Simulation summary

wet-etch step in which H2O2 cleaves the In-N bond of In(NH2)2(NH3)-NHIn(NH2)2(NH3), a cluster representing InN, in water without breaking its own O-O bond, 3 extra explicit H2O, [etchant] = 1 M, incoming ligand coordinates to the metal first
functional: ωB97M-V/SMD//B3LYP-D4
remark: this method missed its lab check; includes the metal's uptake of water; the metal may hold too few waters; forms with a further bridge, which can be much lower, were left out
electronic energy of the reactant complex relative to the separated reactants: -282.9 kJ/mol
electronic energy of the first transition state relative to the separated reactants (In-O forms): -269.9 kJ/mol
electronic energy of the intermediate relative to the separated reactants (with the bond whole and a new group other than water on the metal): -296.1 kJ/mol
electronic energy of the second transition state relative to the separated reactants (In-N breaks): -245.4 kJ/mol
electronic energy of the product complex relative to the separated reactants: -270.4 kJ/mol

Si-H bond of Si(OSiH3)3-H, a model cluster for native silicon oxide, oxidized by aqueous Br2, concerted oxidation with 3 additional explicit waters, etchant concentration 1 mol L⁻¹
functional: ωB97M-V/SMD//B3LYP-D4
remark: this method missed its lab check
electronic energy of the reactant complex relative to the separated reactants: -28.6 kJ/mol
electronic energy of the transition state relative to the separated reactants (Si-O forms, H-Br forms, Si-H breaks and Br-Br breaks): 0.7 kJ/mol
electronic energy of the product complex relative to the separated reactants: -311.7 kJ/mol

the aqueous cleavage of the Si-Si bond of SiH3-SiH3 (a cluster model of silicon) by F⁻, 4 further explicit waters, etchant at 1 mol/L, associative path
functional: ωB97M-V/SMD//B3LYP-D4
remark: this method missed its lab check
electronic energy of the reactant complex relative to the separated reactants: -18.5 kJ/mol
electronic energy of the first transition state relative to the separated reactants (Si-F forms): 5.0 kJ/mol
electronic energy of the first intermediate relative to the separated reactants (adduct): -9.2 kJ/mol
electronic energy of the second intermediate relative to the separated reactants (with the bond broken and a new group on the center): 29.2 kJ/mol
electronic energy of the third intermediate relative to the separated reactants (with the bond broken and a new group on the center): 22.2 kJ/mol
electronic energy of the fourth transition state relative to the separated reactants (H transfer): 36.9 kJ/mol

Ta–O bond cleavage in TaO(OH)2-OTaO(OH)2 (a cluster model of Ta2O5) by OH⁻ in aqueous solution, 1 further explicit water, etchant at 1 mol/L, hydrolysis
functional: ωB97M-V/SMD//B3LYP-D4
remark: this method missed its lab check; includes the metal's uptake of water; the metal may hold too few waters; with so few waters the separated reactants lie too high, so the etchant seems too reactive; forms with a further bridge, which can be much lower, were left out
electronic energy of the reactant complex relative to the separated reactants: -186.9 kJ/mol
electronic energy of the transition state relative to the separated reactants (Ta-O breaks): -140.7 kJ/mol
electronic energy of the product complex relative to the separated reactants: -140.5 kJ/mol

attack by H2O2, with retention of its O–O bond, that ruptures the Hf–O bond of a Hf(OH)F2-OHf(OH)3 cluster representing HfO2 in aqueous medium, 3 extra explicit H2O, [etchant] = 1 M, incoming ligand coordinates to the metal first
functional: ωB97M-V/SMD//B3LYP-D4
remark: this method missed its lab check; includes the metal's uptake of water; the metal may hold too few waters; forms with a further bridge, which can be much lower, were left out
electronic energy of the reactant complex relative to the separated reactants: -172.1 kJ/mol
electronic energy of the first transition state relative to the separated reactants (Hf-O forms): -161.2 kJ/mol
electronic energy of the first intermediate relative to the separated reactants (with the bond whole and a new group other than water on the metal): -180.5 kJ/mol
electronic energy of the second transition state relative to the separated reactants (H transfer): -175.2 kJ/mol
electronic energy of the second intermediate relative to the separated reactants (with the bond whole and a new group other than water on the metal): -207.0 kJ/mol
electronic energy of the third transition state relative to the separated reactants (Hf-O breaks): -136.6 kJ/mol

Sn-O bond cleavage of the Sn(CH3)(OH)2-OSn(OH)2CH3 cluster for a tin-oxo resist, by HF2⁻ anion in aqueous solution, 3 extra explicit H2O, [etchant] = 1 M, incoming ligand coordinates to the metal first
functional: ωB97M-V/SMD//B3LYP-D4
remark: this method missed its lab check; includes the metal's uptake of water; the metal may hold too few waters; forms with a further bridge, which can be much lower, were left out
electronic energy of the reactant complex relative to the separated reactants: -87.7 kJ/mol
electronic energy of the first transition state relative to the separated reactants (Sn-F forms and H transfer): -73.5 kJ/mol
electronic energy of the second transition state relative to the separated reactants (Sn-F forms): -91.5 kJ/mol
electronic energy of the third transition state relative to the separated reactants (Sn-O breaks): -112.7 kJ/mol

aqueous oxidation of the Ge-Si bond of Ge(OH)-Si at a corner of a ten-atom cage cut from silicon and capped with H, as on a (111) face, with Si elsewhere (a cluster model of SiGe) by peracetic acid, with 3 extra water molecules treated explicitly, 1 mol L⁻¹ etchant, oxidation via a multistep mechanism
functional: ωB97M-V/SMD//B3LYP-D4
remark: this method missed its lab check
electronic energy of the reactant complex relative to the separated reactants: -42.6 kJ/mol
electronic energy of the first transition state relative to the separated reactants (Si-O forms): 14.7 kJ/mol
electronic energy of the intermediate relative to the separated reactants (with the bond whole): -8.0 kJ/mol
electronic energy of the second transition state relative to the separated reactants (Ge-O forms, Ge-Si breaks and O-O breaks): 16.5 kJ/mol
electronic energy of the product complex relative to the separated reactants: -476.7 kJ/mol

aqueous Si(OSiH3)(OH)F-OSiH3 + H3PO4 + H3O⁺ reaction (Si–O cleavage, SiO2 cluster model), 3 additional explicit water molecules, 1 M preassociated etchant, associative pathway
functional: ωB97M-V/SMD//B3LYP-D4
remark: this method missed its lab check
electronic energy of the reactant complex relative to the separated reactants: -47.9 kJ/mol
electronic energy of the first transition state relative to the separated reactants (Si-O forms): -36.6 kJ/mol
electronic energy of the first intermediate relative to the separated reactants (adduct): -40.8 kJ/mol
electronic energy of the second transition state relative to the separated reactants (H transfer): -16.9 kJ/mol
electronic energy of the second intermediate relative to the separated reactants (adduct): -17.4 kJ/mol
electronic energy of the third transition state relative to the separated reactants (Si-O breaks): -15.0 kJ/mol

H3PO4-promoted hydrolysis by water of the Si-O bond of a Si(OH)3-OSi(CH3)3 model cluster (silylated oxide or low-k film), aqueous, 3 additional explicit water molecules, 1 M etchant, associative mechanism
functional: ωB97M-V/SMD//B3LYP-D4
remark: this method missed its lab check
electronic energy of the reactant complex relative to the separated reactants: -52.7 kJ/mol
electronic energy of the first transition state relative to the separated reactants (Si-O forms and H transfer): 0.8 kJ/mol
electronic energy of the first intermediate relative to the separated reactants (adduct): -11.7 kJ/mol
electronic energy of the second transition state relative to the separated reactants (2 H transfers): 28.1 kJ/mol
electronic energy of the second intermediate relative to the separated reactants (adduct): -1.3 kJ/mol
electronic energy of the third transition state relative to the separated reactants (Si-O breaks): 5.2 kJ/mol

aqueous cleavage of the Ti-N bond of Ti(OH)3-NHTi(OH)3 (a cluster model of the oxidised surface of a nitride of Ti) by oxalic acid, 3 extra explicit H2O, [etchant] = 1 M, incoming ligand coordinates to the metal first
functional: ωB97M-V/SMD//B3LYP-D4
remark: this method missed its lab check; includes the metal's uptake of water; the metal may hold too few waters; forms with a further bridge, which can be much lower, were left out
electronic energy of the reactant complex relative to the separated reactants: -147.2 kJ/mol
electronic energy of the first transition state relative to the separated reactants (Ti-O forms): -127.6 kJ/mol
electronic energy of the first intermediate relative to the separated reactants (with the bond whole and a new group other than water on the metal): -154.8 kJ/mol
electronic energy of the second transition state relative to the separated reactants (Ti-O forms): -120.2 kJ/mol
electronic energy of the third transition state relative to the separated reactants (Ti-N breaks): -137.4 kJ/mol

the aqueous cleavage of the Si-N bond of Si(NHSiH3)(OH)2-NHSiH3 (a cluster model of silicon nitride) by OH⁻ with N(CH3)4⁺, 3 further explicit waters, etchant at 1 mol/L, its parts already together, associative path
functional: ωB97M-V/SMD//B3LYP-D4
remark: this method missed its lab check
electronic energy of the reactant complex relative to the separated reactants: -85.5 kJ/mol
electronic energy of the first transition state relative to the separated reactants (Si-O forms): -36.1 kJ/mol
electronic energy of the first intermediate relative to the separated reactants (adduct): -81.7 kJ/mol
electronic energy of the second transition state relative to the separated reactants (H transfer): -36.0 kJ/mol
electronic energy of the second intermediate relative to the separated reactants (adduct): -52.7 kJ/mol
electronic energy of the third transition state relative to the separated reactants (Si-N breaks and H transfer): -51.7 kJ/mol

Sn-O scission by HF(aq) in Sn(CH3)(OH)2-OSn(OH)2CH3 (Sn-oxo resist cluster model), 3 extra explicit H2O, [etchant] = 1 M, incoming ligand coordinates to the metal first
functional: ωB97M-V/SMD//B3LYP-D4
remark: this method missed its lab check; includes the metal's uptake of water; the metal may hold too few waters; forms with a further bridge, which can be much lower, were left out
electronic energy of the reactant complex relative to the separated reactants: -86.5 kJ/mol
electronic energy of the intermediate relative to the separated reactants (with the bond whole and a new group other than water on the metal): -118.6 kJ/mol
electronic energy of the second transition state relative to the separated reactants (Sn-O breaks): -96.5 kJ/mol

the aqueous cleavage of the Si-O bond of Si(C2H5)(CH3)2-OSiH3 (a cluster model of a silylated oxide or low-k film) by HF with H3O⁺, 3 further explicit waters, etchant at 1 mol/L, its parts already together, direct path with no adduct
functional: ωB97M-V/SMD//B3LYP-D4
remark: this method missed its lab check
electronic energy of the reactant complex relative to the separated reactants: -39.7 kJ/mol
electronic energy of the transition state relative to the separated reactants (Si-F forms, Si-O breaks and 3 H transfers): 19.1 kJ/mol
electronic energy of the product complex relative to the separated reactants: -54.8 kJ/mol

aqueous reaction Si(NH2)2(OH)-NHSiH3 + OH⁻ (Si–N scission, SiN_x cluster model), 4 additional explicit water molecules, 1 M etchant, associative mechanism
functional: ωB97M-V/SMD//B3LYP-D4
remark: this method missed its lab check
electronic energy of the reactant complex relative to the separated reactants: -72.1 kJ/mol
electronic energy of the first transition state relative to the separated reactants (Si-O forms): -14.2 kJ/mol
electronic energy of the first intermediate relative to the separated reactants (adduct): -66.7 kJ/mol
electronic energy of the second transition state relative to the separated reactants (H transfer): -44.3 kJ/mol
electronic energy of the second intermediate relative to the separated reactants (adduct): -76.9 kJ/mol
electronic energy of the third transition state relative to the separated reactants (H transfer): -24.5 kJ/mol

Ge-H bond oxidation of GeH3-H by H2O2/HF in water, 3 extra waters included explicitly, relative to the preassociated etchant at 1 M, single-step oxidation path
functional: ωB97M-V/SMD//B3LYP-D4
remark: this method missed its lab check
electronic energy of the reactant complex relative to the separated reactants: -12.1 kJ/mol
electronic energy of the product complex relative to the separated reactants: -392.0 kJ/mol

aqueous reaction Si(OH)3-NH2 + OH⁻ (Si–N scission, SiN_x cluster model), 2 additional explicit water molecules, 1 M etchant, associative mechanism
functional: ωB97M-V/SMD//B3LYP-D4
remark: this method missed its lab check
electronic energy of the reactant complex relative to the separated reactants: -77.5 kJ/mol
electronic energy of the first transition state relative to the separated reactants (Si-O forms): -27.0 kJ/mol
electronic energy of the first intermediate relative to the separated reactants (adduct): -69.7 kJ/mol
electronic energy of the second transition state relative to the separated reactants (H transfer): -46.3 kJ/mol
electronic energy of the second intermediate relative to the separated reactants (adduct): -75.6 kJ/mol
electronic energy of the third transition state relative to the separated reactants (H transfer): -69.1 kJ/mol